First-principles data

Ga<sub>7</sub>P<sub>4</sub>As<sub>3</sub> (R3m, No. 160) | DFT-r2SCAN (remark: doubtful: it includes the strain energy of another functional's geometry) | energy of formation: -0.48 eV/atom
ZrTa3Si4 (Pmm2) | DFT-r2SCAN (remark: doubtful: it includes the strain energy of another functional's geometry) | energy of formation: -0.28 eV/atom
MoWC (R3m, No. 160) | DFT-PBEsol | energy of formation: -0.09 eV/atom
Ge<sub>2</sub>SnTiO<sub>6</sub> (P4mm, No. 99) | MACE-MPA-0 (machine-learned potential) | energy of formation: -1.82 eV/atom
GaIn<sub>2</sub>Sb<sub>3</sub> (Cmc2<sub>1</sub>, No. 36) | DFT (LDA) (remark: doubtful: it includes the strain energy of another functional's geometry) | energy of formation: -0.06 eV/atom
Rb5PCl2 (P4/mmm) | PBE+D3 (remark: doubtful: it includes the strain energy of another functional's geometry) | energy of formation: -1.00 eV/atom
TaWO4 (Pmn21) | DFT-r2SCAN (remark: doubtful: it includes the strain energy of another functional's geometry) | energy of formation: -2.38 eV/atom
Ba2ZrS4 (I4/mmm) | DFT-PBEsol (remark: doubtful: it includes the strain energy of another functional's geometry) | energy of formation: -1.97 eV/atom
HfZrW4 (F-43m) | PET-OMat-S (machine-learned potential) | energy of formation: -0.14 eV/atom
Pt<sub>3</sub>PdGe<sub>2</sub>Si<sub>2</sub> (Pm, No. 6) | DFT-r2SCAN (remark: doubtful: it includes the strain energy of another functional's geometry) | energy of formation: -0.55 eV/atom
Ge<sub>4</sub>SSe<sub>2</sub>Te (Pm, No. 6) | rev-vdW-DF2 | energy of formation: -0.22 eV/atom
B3P2As (Cm) | r2SCAN+D3(BJ) (remark: doubtful: it includes the strain energy of another functional's geometry) | energy of formation: -0.35 eV/atom